Calculated properties

cubic indium aluminum phosphide (InAl₃P₄) (P-43m), Cl-on-P substitution, ordered alloy by r²SCAN with HSE06 band edges (remark: the host's gap may be too narrow) => (2+/0) transition level above the valence band 1.68 eV, (2+/0) transition level below the conduction band 0.73 eV